Calculated properties

According to SevenNet-l3i5 (machine-learned potential), Ba2Zn (I4/mcm) has a formation enthalpy of -0.14 eV/atom. At the DFT-HSE06 level, Sr4Cu4Sc3AlN4 (#107) shows a formation enthalpy of -0.47 eV/atom. According to DFT-PBEsol, Fr2MoOCl5 (I4mm) has a mean atomic volume of 30.4 Å³/atom. According to AM05, VCrFe2 (F-43m) (remark: doubtful) has an average electron speed at the Fermi level of 2.055 10⁵ m/s.